DFT results

Na2Mn2(C2O4)(SO3)2·2H2O (C2/c); HSE06; calculated direct band gap: 3.73 eV
cubic Li3Bi (Fm-3m); GW (G0W0@r2SCAN); calculated direct band gap: 1.93 eV; quasiparticle weight at the valence band maximum: 0.78; quasiparticle weight at the conduction band minimum: 0.77; calculated band gap with SOC: 0.64 eV; calculated direct gap E_g,dir with spin-orbit coupling included: 1.39 eV; vs experiment: band gap = 0.7 eV (thermal gap)
LiTlZrBr6 (P-31c, #163); HSE06; calculated direct band gap: 3.16 eV; calculated band gap with SOC: 2.90 eV; calculated direct gap E_g,dir with spin-orbit coupling included: 3.08 eV
C4H12Cl4S2Sn (P2_1/c, #14); r2SCAN+rVV10; calculated direct band gap: 3.09 eV; calculated band gap with SOC: 3.09 eV